Simulation summary

Compound & System & Method & Remark & Result \\
\hline
the Σ83 (735)[11-2] symmetric tilt grain boundary in fcc Al & - & LAK + Landauer transport & the same calculation in r2SCAN missed its lab check & resistance-area product 0.420 fΩ m²; 1 − T̄ (T̄ = mean electron transmission probability) 36.5 %; ballistic Landauer conductance per unit area 0.8692 ×10¹⁵ S/m² \\
hcp Ru(0001)/fcc Rh(111) interface & listed from the bottom up, strained by up to 0.3%, each crystal's close-packed rows turned from the last one's by 22° & r²SCAN + Landauer transport & this method missed its lab check; an idealized interface; it has moments that may be an artifact & resistance-area product 0.557 fΩ m²; ⟨R⟩ for electrons impinging from the bottom Ru lead 45.2 %; average probability that an electron coming from the upper Rh is reflected 57.9 %; ballistic Landauer conductance per unit area 0.9257 ×10¹⁵ S/m² \\
82° (2 -1 -3)/(-3 1 -16) asymmetric grain boundary in Os₂Al₃-type Ru₂Al₃ & - & r²SCAN + Landauer transport & this method missed its lab check on pure metals' clean boundaries; a form of nearly equal energy has another resistance & resistance-area product 3.70 fΩ m²; ⟨R⟩ for electrons impinging from the (2 -1 -3) grain 66.1 %; ⟨R⟩ for electrons impinging from the (-3 1 -16) grain 58.2 %; ballistic Landauer conductance per unit area 0.1680 ×10¹⁵ S/m² \\
the Σ9 (111)/(-1-15)[1-10] asymmetric tilt grain boundary in rock-salt HfN & - & LAK + Landauer transport & the same calculation in r2SCAN missed its lab check on pure metals' clean boundaries; a lower structure may exist & resistance-area product 1.83 fΩ m²; ⟨R⟩ for electrons impinging from the (111) grain 68.7 %; ⟨R⟩ for electrons impinging from the (-1-15) grain 66.3 %; ballistic Landauer conductance per unit area 0.3683 ×10¹⁵ S/m² \\